compound & case & functional & remark & ¹¹⁵In quadrupolar coupling constant C_Q [MHz] \\
\hline
a-InGaZnO4 (low density, 5.53 g/cc) & In atom (bonded to 5 O; 3.28 Å from the defect) at an O vacancy holding one H (charge -1; as H on metal; the missing O was bonded to 2 In and 1 Zn; nearest metals Zn at 1.7 Å, In at 1.7 Å, In at 2.3 Å, Zn at 3.2 Å and In at 3.3 Å) & HSE06 on r2SCAN geometries & such values missed their lab check, which had only other elements; a learned potential made the glass; metals trap two of the electrons, and in HSE06 such forms are almost never as stable as charge +1 & -430 \\